First-principles data

Formula & Space group & Case & Functional & Remark & Result \\
\hline
indium zinc oxide (amorphous, 5 In per 1 Zn) & - & O atom (bonded to 4 In; 3.67 Å from the defect) at interstitial H (charge -1; as a hydroxyl; nearest metals In at 2.5 Å, In at 2.6 Å, In at 2.6 Å, In at 2.7 Å and In at 3.0 Å) & LAK on r2SCAN geometries & such values missed their lab check; a learned potential made the glass; it may ionize in a larger cell; metals trap two of the electrons, and in HSE06 such forms are almost never as stable as charge +1; includes a lasting rearrangement of the glass & quadrupole coupling C_Q of ¹⁷O -2.02 MHz \\
CaIn$_{2}$Pd & Cmcm & r²SCAN geometry, a < c < b setting & HSE06 + Boltzmann transport with a constant mean free path & the same calculation in r2SCAN missed its lab check & apparent carrier density from the size of the mean Hall coefficient at 295 K 6.79 ×10²² cm⁻³; Hall mobility at 295 K per nm of mean free path 0.578 cm²/(V s) \\
SiOCH model surface of methylated a-SiO$_{2}$ (2.8 Si-CH$_{3}$/nm², 1.4 OH/nm²) & - & (2,4-dimethylpentadienyl)(ethylcyclopentadienyl)ruthenium adsorbed on a full inhibitor layer of bis(dimethylamino)dimethylsilane (bound by SiMe2(NMe2)2 + H* → SiC4H12N* + C2H7N; 0.7 per nm²), surface cell area 1.45 nm² & r2SCAN+rVV10 & not checked against measurements; one patch of a glass that a learned potential made; the slab may have a lower form & molecular adsorption energy (negative if bound) -0.74 eV \\
gas-phase dissociative ionization e⁻ + LaMe3 → LaMe2⁺ + CH3 + 2 e⁻ & - & - & PBE0-D3(BJ)//ωB97X-D3(BJ) & not checked against measurements & thermochemical threshold energy at 0 K 7.85 eV \\
wurtzite-type AlN with zinc substituted on 16.7% and vanadium on 8.33% of the cation sites & - & fully relaxed, single Al$_{36}$Zn$_{8}$V$_{4}$N$_{48}$ SQS & HSE06 & not checked against measurements & lattice constant a 3.137 Å; lattice constant c 5.023 Å \\
amorphous indium gallium zinc oxide with an atomic ratio of In:Ga:Zn = 2:1:1 & - & O atom (bonded to 1 In, 1 Ga and 2 Zn; 2.81 Å from the defect) at interstitial H (charge -1; as H on metal; nearest metals In at 1.8 Å, Ga at 2.6 Å, Zn at 2.7 Å, Zn at 2.7 Å and In at 2.7 Å) & HSE06 on r2SCAN geometries & such values missed their lab check; a learned potential made the glass; usually not the lowest form at this charge; includes a lasting rearrangement of the glass & quadrupole coupling C_Q of ¹⁷O 1.91 MHz \\
CH2CH adsorbed on Ir(211) & - & - & optB88-vdW//rev-vdW-DF2 & the same calculation in rev-vdW-DF2 missed its lab check & formation energy (against CH4(g) and H2(g)) 0.77 eV \\
NH$_{3}$ adsorbed on the (110) facet of Al$_{3}$Ta with Al as the terminating layer & - & - & detailed balance with unit sticking on r2SCAN+rVV10//rev-vdW-DF2 & the same calculation in rev-vdW-DF2 missed its lab check on binding energies & log10 of the desorption rate constant in s⁻¹ (200 °C) 5.7; log10 of the desorption rate constant in s⁻¹ (300 °C) 7.2; log10 of the desorption rate constant in s⁻¹ (400 °C) 8.3 \\
gas-phase reaction SbMe2I → SbMe2 + I & - & - & a collision-limit estimate on ωB97M-V//PBE0-D3(BJ) & not checked against measurements & log10 of an upper bound on the high-pressure rate constant in s⁻¹ (200 °C) -8.1; log10 of an upper bound on the high-pressure rate constant in s⁻¹ (300 °C) -3.9; log10 of an upper bound on the high-pressure rate constant in s⁻¹ (400 °C) -0.9 \\
bare Mo(110) vs. a-SiO$_{2}$ (4.1 OH/nm²) & - & initial uptake of MoCl5 after the inhibitor acetone (100 Pa; a layer with a one-molecule gap in each cell wherever it stays), P$_{prec}$ = 10 Pa & transition-state theory on optB88-vdW//r2SCAN+rVV10 (no better than guessing on published processes) & r2SCAN+rVV10 missed its lab check on sticking probabilities; first steps on ideal surfaces, not a film's selectivity; one patch of a glass that a learned potential made; the slab has a lower form; this approach missed its lab check on selectivity; uptake on Mo(110) is rough; uptake on SiO2 may be too low & log10 of the uptake rate on Mo(110) over that on SiO2 (250 °C) 0.0; log10 of the uptake rate on Mo(110) over that on SiO2 (400 °C) 0.4; log10 of the uptake rate on Mo(110) over that on SiO2 (550 °C) 1.0 \\
the gas-phase reaction ReCp(CO)2(PF3) → ReCp(CO)2 + PF3 & - & - & a collision-limit estimate on PBE0-D3(BJ) & not checked against measurements & log10 of an upper bound on the high-pressure rate constant in s⁻¹ (200 °C) -13.4; log10 of an upper bound on the high-pressure rate constant in s⁻¹ (300 °C) -7.7; log10 of an upper bound on the high-pressure rate constant in s⁻¹ (400 °C) -3.8 \\
dissociation of adsorbed Al(C$_{2}$H$_{5}$)F$_{2}$ into adsorbed Al(C$_{2}$H$_{5}$)F and F on the Al/Rh-terminated RhAl(110) surface & - & - & rev-vdW-DF2 & - & Al-F distance in the transition state (breaking bond) 3.19 Å; magnitude of the transition state's imaginary frequency (rigid slab) 55 cm-1; net Bader charge on the adsorbate in the transition state -0.49 e; zero-point correction to the forward barrier -0.02 eV \\